| formula | space group | case | functional | remark | result | experiment |
|---|---|---|---|---|---|---|
| ordered Cd₀.₅Hg₀.₂₅Zn₀.₂₅Se | Pm | - | PBEsol | doubtful: the gap is so narrow that the bands may be crossed or inverted | calculated band gap 0.1 eV | - |
| CsK2Cl3 | P-3m1 | - | CAM-B3LYP | - | calculated band gap 9.2 eV | - |
| LaPd₅ | F4̄3m | fixed LaCu₅ cell | SevenNet-0 (machine-learned potential) | - | polycrystalline longitudinal sound velocity 5.373 km s⁻¹; polycrystalline transverse sound velocity 2.268 km s⁻¹; Debye temperature ΘD from the average sound velocity 305.7 K | - |
| ordered ZnSiAs₀.₅PSb₀.₅ | P1 | - | HSE06 | - | calculated direct gap Eg,dir 1.499 eV | - |
| Ti₂SiMoC₄ | P3m1 | - | r²SCAN | - | density of states within about 0.4 eV of the Fermi energy 0.371 states/eV per atom | - |
| MgCoIrSn | F4̄3m | biaxial ε∥ = +1.5%, (110) plane | PBEsol | - | average volume per atom 15 A^3/atom | - |
| zirconium trisulphide | Cmcm | 1.5 GPa | HSE06+D3 | - | average volume per atom 21 A^3/atom | - |
| Ga2In4AsSb5 | Pmm2 | - | r²SCAN | - | polycrystalline shear modulus in the Voigt-Reuss-Hill approximation 25.85 GPa; E_Hill 65.53 GPa; νH 0.268; Vickers hardness (empirical model) 3.903 GPa; polycrystalline longitudinal sound velocity 3.827 km s⁻¹; polycrystalline transverse sound velocity 2.155 km s⁻¹ | - |
| ScTaPt₄Ga₂ | P6̄m2 | - | HSE06 | - | formation energy -1.0 eV atom⁻¹ | - |
| ScMnBr5 | C2/c | - | HSE06 | - | calculated band gap 3.9 eV | - |
| C₆H₁₀O₃ | P3₂ | 2 GPa | evGW@r2SCAN | - | calculated direct gap Eg,dir 8.886 eV | - |
| Au3NO3Se | R3c | - | PBEsol | doubtful | a 8.303 angstrom; mean bond length between the Au site and its 2 nearest neighbours 2.029 angstrom | - |
| AgPb₂As₃ | Cc | - | r²SCAN | - | mean bond length between the Pb site and its 4 nearest neighbours 2.754 angstrom | - |
| Li3NbO4 | I-42m | on the lattice of Li3VO4 | PBEsol+DMFT | - | max. long-lived d moment (PM state) 0.000 μ_B; largest instantaneous d-electron local moment 1.409 μ_B | - |
| cadmium tin diphosphide | Amm2 | - | r²SCAN | - | formation energy -0.1 eV atom⁻¹ | CdSnP2 (I-42d): formation enthalpy -89.8 kJ/mol |
| C12H8N2O4 | P-1 | - | HSE06+D3(BJ) | - | formation energy -0.3 eV atom⁻¹ | - |
| Cu₃Bi₃Te₅Se | Cm | - | PET-OMAD-S (machine-learned potential) | - | formation energy -0.1 eV atom⁻¹ | - |
| CrO₂Cl₂ | P2₁ | 1.5 GPa | LC-ωPBE | - | calculated band gap 8.8 eV | - |
| ordered MgGeSb₁.₅P₀.₅ | C2 | - | MACE-MPA-0 (machine-learned potential) | without LO-TO splitting | top zone-centre optical mode 338 cm-1 | - |
| Ta₇Mo | P4/mmm | biaxial ε∥ = +2%, (001) plane | optPBE-vdW | - | density of states within about 0.2 eV of the Fermi energy 1.308 states/eV per atom; average in-plane normal stress (+ tensile, − compressive) 4.309 GPa | - |
| Zr₃NbAl₂C₂ | P3m1 | biaxial ε∥ = +1%, (0001) plane | WC | - | average volume per atom 17 A^3/atom | - |
| BeMg₃S₄ | P4̄3m | - | PBEsol | - | conduction-band effective mass 0.27 m₀ | - |
| Cu2CdSiSe3Te | Cm | at 0.5 GPa | PBEsol | - | B0 67 GPa | - |
| C₂Br₃N | Cmc2₁ | 3 GPa | HISS | - | conduction-band effective mass 1.07 m₀ | - |
| ordered Zn₀.₅Cd₀.₅Se₂ | P2₁/c | +4.5% [001]/[010] shear strain | HSE06 | - | calculated band gap 1.5 eV | - |
| Sr₂MnO₃ | C2/c | biaxial ε∥ = +2%, (001) plane | rigid-ion Morse (force field) | not the ground state | average volume per atom 16 A^3/atom | - |
| Nb₂W₅ | R3̄m | biaxial ε∥ = +2%, (112̄0) plane | mBEEF | - | calculated band gap 0.0 eV | - |
| Ga2Te3 | Fddd | - | r²SCAN | - | density of states within about 0.4 eV of the Fermi energy 0.499 states/eV per atom | - |
| SnGe3Si10 | R3m | -1% biaxial strain in the (0001) plane | PBEsol | - | average volume per atom 21 A^3/atom | - |
| ordered Mg₀.₂₅Cd₀.₂₅Hg₀.₅Se | P1̄ | +2.4% biaxial strain parallel to (010), zero out-of-plane strain | r²SCAN | - | conduction-band effective mass 0.31 m₀ | - |
| Hf2Ir2CoNiAl2 | P-4m2 | - | mBEEF | - | magnetization M 0.2 μ_B/atom | - |
| ordered Sr₀.₅Ca₀.₅PdO₃ | Amm2 | -1.6% axial strain in the [010] direction | r²SCAN | - | a 7.515 angstrom; unit-cell parameter b 3.089 angstrom; cell parameter along the c axis 10.08 angstrom; ρ 6.195 g/cm3; average nearest-neighbor distance 2.089 angstrom; shortest Pd–neighbor distance in the first coordination shell 1.996 angstrom | - |